Computed values

TaS₂(0001) on a PdCu₃(111) substrate by r²SCAN+rVV10 -> interfacial work of separation 1.61 J m⁻², shortest film–substrate distance 2.22 Å, work function difference (TaS₂ minus PdCu₃) 1.26 eV
ilmenite-type CaSnO₃(011̄2) on a c-BN(100) substrate by r²SCAN+rVV10 -> interfacial work of separation 2.57 J m⁻², shortest film–substrate distance 1.40 Å, interface dipole -2.07 eV
Fm-3m TiN(100) on F-43m LiZnP(110) by r²SCAN+rVV10 (remark: this method failed a lab check: work of separation) -> interfacial work of separation 0.791 J m⁻²
bcc W(110) on a Nb(110) substrate by r²SCAN+rVV10 -> interfacial work of separation 5.37 J m⁻², shortest film–substrate distance 2.59 Å, work function difference (W minus Nb) 0.332 eV
RuAl(110) on an YSb(100) substrate by r²SCAN+rVV10 -> interfacial work of separation 2.38 J m⁻², shortest film–substrate distance 2.60 Å, work function difference (RuAl minus YSb) 0.728 eV
Pm-3m HoRh(100) on F-43m BAs(100), fit 2 by r²SCAN+rVV10 (remark: this method failed a lab check: work of separation) -> interfacial work of separation 3.74 J m⁻²
Fm-3m Ca(111) on Pm-3m MgAu(111) by r²SCAN+rVV10 -> interfacial work of separation 2.14 J m⁻², shortest film–substrate distance 2.79 Å, work function difference (Ca minus MgAu) -1.30 eV
Fd-3m Si(100) on I-42d CuBSe2(101) by r²SCAN+rVV10 -> interfacial work of separation 1.51 J m⁻², shortest film–substrate distance 2.21 Å, interface dipole 0.399 eV
Ar(110) on a Bi₄Si₃O₁₂(110) substrate by r²SCAN+rVV10 -> interfacial work of separation 0.121 J m⁻², shortest film–substrate distance 3.19 Å, interface dipole -0.178 eV
Fm-3m CaS(100) on P4/nmm CaHI(001), fit 2 by r²SCAN+rVV10 -> interfacial work of separation 0.220 J m⁻², shortest film–substrate distance 3.61 Å, interface dipole -0.0718 eV
Fm-3m Ag(111) on Im-3m W(111) by r²SCAN+rVV10 -> interfacial work of separation 2.80 J m⁻², shortest film–substrate distance 2.66 Å, work function difference (Ag minus W) 0.193 eV
SrF₂(111) on a Cs₂SnCl₆(111) substrate by r²SCAN+rVV10 -> interfacial work of separation 0.291 J m⁻², shortest film–substrate distance 2.77 Å, interface dipole 0.616 eV
KBr(100) on a P(010) substrate by r²SCAN+rVV10 -> interfacial work of separation 0.239 J m⁻², shortest film–substrate distance 3.55 Å, interface dipole -0.270 eV
PbF₂(111) on a WS₂(0001) substrate by r²SCAN+rVV10 -> interfacial work of separation 0.301 J m⁻², shortest film–substrate distance 3.03 Å, interface dipole 0.203 eV
MgBr₂(0001) on a SnO₂(100) substrate by r²SCAN+rVV10 -> interfacial work of separation 0.234 J m⁻², shortest film–substrate distance 3.19 Å, interface dipole -0.301 eV
ZrSi₂(010) on a CaS(100) substrate by r²SCAN+rVV10 (remark: this method failed a lab check: work of separation) -> interfacial work of separation 0.955 J m⁻²
Pm-3m NiAl(111) on R-3c InF3(0001) by r²SCAN+rVV10 (remark: this method failed a lab check: work of separation) -> interfacial work of separation 1.53 J m⁻²
NaF(100) on a cubic C(100) substrate by r²SCAN+rVV10 -> interfacial work of separation 0.251 J m⁻², shortest film–substrate distance 2.98 Å, interface dipole -0.253 eV
R-3c Ga2O3(0001) on C2/m Ga4GeO8(20-1) by r²SCAN+rVV10 -> interfacial work of separation 0.421 J m⁻², shortest film–substrate distance 1.99 Å, interface dipole 0.967 eV
SrTe(100) on a BaZrO₃(100) substrate by r²SCAN+rVV10 -> interfacial work of separation 0.640 J m⁻², shortest film–substrate distance 2.64 Å, interface dipole 0.995 eV
NaCl(100) on a Na₃AgO₂(001) substrate by r²SCAN+rVV10 -> interfacial work of separation 0.471 J m⁻², shortest film–substrate distance 2.43 Å, interface dipole 2.04 eV
Ru₇B₃(101̄0) on a PbCl₂(001) substrate by r²SCAN+rVV10 (remark: this method failed a lab check: work of separation) -> interfacial work of separation 1.18 J m⁻²
NaN₃(112̄0) on a WS₂(0001) substrate by r²SCAN+rVV10 -> interfacial work of separation 0.234 J m⁻², shortest film–substrate distance 3.09 Å, interface dipole 0.0910 eV
bilayer GaGeSe by r²SCAN+rVV10 (remark: this method failed a lab check: work of separation) -> work of adhesion 0.252 J m⁻²
Fm-3m KF(100) on F-43m AlAs(110), fit 2 by r²SCAN+rVV10 -> interfacial work of separation 0.359 J m⁻², shortest film–substrate distance 1.73 Å, interface dipole -1.25 eV
Be(0001) on a Mg₂SiO₄(100) substrate, lattice match 2 by r²SCAN+rVV10 (remark: this method failed a lab check: work of separation) -> interfacial work of separation 0.835 J m⁻²
Ni₃Sn₄(100) on a Sb₂S₃(101) substrate by r²SCAN+rVV10 (remark: this method failed a lab check: work of separation) -> interfacial work of separation 1.68 J m⁻²
Pnma PtGe(001) on Fm-3m Cu(111), fit 2 by r²SCAN+rVV10 -> interfacial work of separation 2.56 J m⁻², shortest film–substrate distance 2.29 Å, work function difference (PtGe minus Cu) -0.147 eV
CuAlS₂(101) on a ZnAs(010) substrate by r²SCAN+rVV10 -> interfacial work of separation 0.624 J m⁻², shortest film–substrate distance 2.33 Å, interface dipole 0.640 eV
Pnma Cr3C2(001) on R-3m B6O(10-11) by r²SCAN+rVV10 (remark: this method failed a lab check: work of separation) -> interfacial work of separation 3.80 J m⁻²
fcc Co(111) on an InF₃(0001) substrate by r²SCAN+rVV10 (remark: this method failed a lab check: work of separation) -> interfacial work of separation 0.861 J m⁻²
Fm-3m Co(100) on R-3m B(01-12), fit 2 by r²SCAN+rVV10 (remark: this method failed a lab check: work of separation) -> interfacial work of separation 4.29 J m⁻²